formula & symmetry & functional & remark & excess enthalpy over a mechanical mixture of P-3 Li$_{2}$BaMgP$_{2}$O$_{8}$ and P-3 Li$_{2}$BaMgAs$_{2}$O$_{8}$ [meV/atom] \\
\hline
trigonal As1 Ba1 Li2 Mg1 O8 P1 & No. 143 & HSEsol & doubtful: it includes the strain energy of another functional's geometry & 5.607 \\